First-principles data

Q: What does r²SCAN give for LiCdCo2Mn4S8 in P-42m?
A: The formation energy is -0.92 eV per atom.

Task: estimate the PBEsol result for NiPd6InTe in I4/mmm.
Answer: density 11.05 g/cm³, energy above competing phases 45 meV/atom and states at Fermi level 0.74 per eV per atom

Q: What does r2SCAN+rVV10 give for Cr2SnTe5 in C2/m?
A: The volume is 27.7 Å³ per atom.

Q: What does r2SCAN+rVV10 give for NiHfSe4 in P2?
A: The computed band gap is 0.28 eV.